r2SCAN+rVV10 predicts that the reaction [C5H7O2]* + HfCp2Me2 → Me* + [C5H7O2]Hf(C5H5)2Me* (HfCp2Me2 = bis(cyclopentadienyl)dimethylhafnium) at a full inhibitor layer of acetylacetone (enol) (bound by Hacac + OH* → C5H7O2* + H2O; 3.3 per nm²), less one molecule per cell, on amorphous HfO2 with 6.7 OH per nm² (1.19 nm² cell) (remark: an unconfirmed saddle; one patch of a glass that a learned potential made) has a q<sub>Bader</sub> of the reacting O atom at the transition state of -1.29 e and a q<sub>Bader</sub> of the reacting C atom at the transition state of -0.57 e.
DFT-HSE06 predicts that polar orthorhombic HfO<sub>2</sub> (space group 29) with a cation-site Sn fraction of 18.8% (at zero stress, single quasirandom Hf<sub>26</sub>Sn<sub>6</sub>O<sub>64</sub> supercell without domain walls, tensor axes: 1 long axis, 3 along P (P = 0 in fluorite)) (remark: not checked against measurements; uncertain, as one strain is very soft) has a piezoelectric coefficient d<sub>33</sub> of -13.0 pm/V, a piezoelectric coefficient d<sub>31</sub> of -52.9 pm/V, a piezoelectric coefficient d<sub>32</sub> of 3.8 pm/V, a piezoelectric coefficient d<sub>15</sub> of -21.1 pm/V and a piezoelectric coefficient d<sub>24</sub> of 1.9 pm/V.
r2SCAN-D4//ωB97X-D3(BJ) predicts that the electron-impact fragmentation of SiH<sub>3</sub>(NiPr<sub>2</sub>) gas into the cation SiH<sub>2</sub>(NiPr<sub>2</sub>)⁺ and the atomic anion H⁻ (remark: not checked against measurements) has a thermochemical threshold at 0 K of 9.00 eV.
DFT-PBEsol predicts that the band of the S-H stretch of SH bonded to Hf (one mode per cell) at the reacting site after the step O-HfCl3* + H2S → O-HfCl2(SH)* + HCl (earlier: HfCl4 binds at O-H and loses Cl as HCl) on α-cristobalite SiO<sub>2</sub>(101) slab bearing 4.9 single silanols (≡Si-OH) per square nanometer of surface (simulation cell of 1.6 nm²) (remark: not checked against measurements; the product may have lower forms) has a per-cell infrared absorption intensity for light polarized normal to the surface of 0.0 km/mol.